Calculations on a Mn-for-Cu substitution (Mn_{Cu}) (site 1 of 3) in intermetallic AuCu₆Sn₅ in P6̄m2 (1-in-18 replacement) with r2SCAN+rVV10 yield a DOS within ~0.4 eV of EF of 0.361 states/eV per atom, a spin polarization near EF of -5.57 %, a total magnetization of the cell of 3.548 μ_B and a largest local spin magnetic moment μ_spin of 3.558 μ_B.